Formula & Functional & Mo-Br distance (reacting bond in the first reactant) [Å] & Mo-Br Mayer bond order (reacting bond in the first reactant) & Hirshfeld charge on the Mo in the first reactant [e] & H-O distance (reacting bond in the second reactant) [Å] & H-O Mayer bond order (reacting bond in the second reactant) \\
\hline
reaction of MoBr$_{4}$ with CH$_{3}$OH to form Mo(CH$_{3}$O)Br$_{3}$ and HBr in the gas phase & ωB97X-D3(BJ) & 2.36 & 1.17 & 0.49 & 0.96 & 0.98 \\